Within HSE06+D3(BJ), NbS2 (No. 205) is found to have a DOS within ~0.4 eV of EF of 0.589 states/eV per atom, a G_VRH of 38.69 GPa, an E_VRH of 106.4 GPa, an energy per atom referenced to the P63/mmc structure of 441.2 meV per atom, a Poisson's ratio from the Hill-averaged bulk and shear moduli of 0.376 and a longitudinal wave speed cL in a polycrystal of 6.312 km/s. WRh (No. 51) was studied in r²SCAN, where its DOS within ~0.4 eV of EF equals 0.550 states/eV per atom, its G_VRH equals 161.2 GPa, its E_VRH equals 413.4 GPa, its Poisson's ratio from the Hill-averaged bulk and shear moduli equals 0.282, its longitudinal wave speed cL in a polycrystal equals 5.712 km/s and its transverse elastic wave velocity in the polycrystal equals 3.146 km/s.